First-principles data

| crystal | case | theory | remark | result |
|---|---|---|---|---|
| the reaction Al(N(CH3)2)(CH3)2* → Al(N(CH3)2)(CH3)* + CH3* on Mo(110) | - | RPBE//rev-vdW-DF2 | no saddle, as the path falls straight to the products; the top lies below the separated reactants or products | energy barrier of the proposed pathway from the adsorbed reactant -0.08 eV; maximum energy along the proposed reaction path, relative to the gas-phase reactant -0.94 eV |
| surface dissociation of SiO* to O* + Si* on Ru(0001) precovered by silicon (15.7 atoms nm⁻²) | 1.02 nm² cell | RPBE//rev-vdW-DF2 | the layer is metastable; a lower path, on which other bonds change too, may exist; no saddle was found on the path | energy barrier of the proposed pathway from the adsorbed reactant 0.83 eV; E_max(proposed path) − E(separately adsorbed products) 0.57 eV; maximum energy along the proposed reaction path, relative to the gas-phase reactant -1.22 eV; E_max(covered) − E_max(clean) along the proposed path, each referenced to the gas 0.22 eV |
| H-transfer step from adsorbed AlHF to the Ir(111) surface, AlHF* → AlF* + H* | - | RPBE//rev-vdW-DF2 | a bond is so stretched that an adsorbate may be little more than its pieces; no saddle was found on the path | energy barrier of the proposed pathway from the adsorbed reactant 0.19 eV |
| the reaction Al(C2H5)2Br* → Al(C2H5)Br* + C2H5* on Al-terminated Al3Ta(110) | - | rev-vdW-DF2 | this method missed its lab check; no saddle was found on the path; the top lies below the separated reactants or products | energy barrier of the proposed pathway from the adsorbed reactant 0.04 eV; maximum energy along the proposed reaction path, relative to the gas-phase reactant -1.70 eV |
| reaction Mo(CH3NCH2)(N(CH3)2)3* → Mo(N(CH3)2)3* + CH3NCH2* on Si-terminated hexagonal MoSi2(10-11) | - | optB88-vdW//rev-vdW-DF2 | the same calculation in rev-vdW-DF2 missed its lab check; no saddle, as the path falls straight to the products | energy barrier of the proposed pathway from the adsorbed reactant 0.06 eV |
| the reaction Ir(PF3)* → Ir* + PF3* on Al/Ir-terminated IrAl(110) | - | optB88-vdW//rev-vdW-DF2 | the same calculation in rev-vdW-DF2 missed its lab check; no saddle, as the path falls straight to the products | energy barrier of the proposed pathway from the adsorbed reactant 1.12 eV |
| the reaction AlH2(EtCp)* → AlH(EtCp)* + H* on Al/Ni-terminated NiAl(110) | - | rev-vdW-DF2 | this method missed its lab check; no saddle, as the path falls straight to the products | energy barrier of the proposed pathway from the adsorbed reactant 0.06 eV; maximum energy along the proposed reaction path, relative to the gas-phase reactant -2.20 eV |